| Compound | Symmetry | Theory | Result |
|---|---|---|---|
| orthorhombic Ta₂Al₅Ge₅ | Cmcm, No. 63 | r2SCAN meta-GGA | permittivity at 633 nm (ε1) 13; permittivity at 633 nm (ε2) 25 |
| orthorhombic MgGaSb | Pnma, No. 62 | r2SCAN meta-GGA | colour CIELAB (L*) 85; colour CIELAB (a*) -1; colour CIELAB (b*) 1; colour CIELAB (C*) 2 |
| tetragonal WPt₃Cu₂ | P4/mmm, No. 123 | r2SCAN meta-GGA | calculated band gap 0.0 eV |
| tetragonal Sr₄CaFe₅O₁₅ | P4/m, No. 83 | HSE06 hybrid DFT | calculated band gap 0.0 eV |
| Ca2Au2Sb | Immm | r²SCAN+rVV10 | bulk modulus 63 GPa |
| monoclinic Li₂CuNiF₆ | P2₁/c, No. 14 | r²SCAN+U | volume 10 Å³/atom |
| orthorhombic SrYAg₁₀ | Pmmm, No. 47 | r2SCAN meta-GGA | field gradient Vzz (Sr) 4.70 ×10²¹ V/m²; field gradient's asymmetry (Sr) 0.09; quadrupole coupling size (Sr) 34.7 MHz; highest NQR line (Sr) 5.78 MHz; field gradient Vzz (Y) 6.42 ×10²¹ V/m²; field gradient's asymmetry (Y) 0.22 |
| Ca2Cu4InGa3 | P-4m2 | r2SCAN meta-GGA | colour CIELAB (L*) 88; colour CIELAB (a*) -3; colour CIELAB (b*) 6; colour CIELAB (C*) 6 |
| monoclinic ThGeN | P2₁/m, No. 11 | r2SCAN meta-GGA | colour CIELAB (L*) 67; colour CIELAB (a*) -5; colour CIELAB (b*) -3; colour CIELAB (C*) 6 |
| monoclinic Sr₂IrGa₂ | C2/m, No. 12 | r2SCAN meta-GGA | bulk modulus 47 GPa |
| orthorhombic Ca₃Mg₂In | Cmmm, No. 65 | r2SCAN meta-GGA | states at the Fermi level 0.60 per eV per atom |
| rhombohedral SrPt₄ZnSb | R3̄, No. 148 | r2SCAN meta-GGA | plasma frequency 2.21 eV; rms Fermi velocity 4.01 ×10⁵ m/s; resistivity times mean free path 43.5 ×10⁻¹⁶ Ω m²; lowest plasma frequency 1.90 eV; highest plasma frequency 2.73 eV; resistivity times mean free path along best axis 32.9 ×10⁻¹⁶ Ω m² |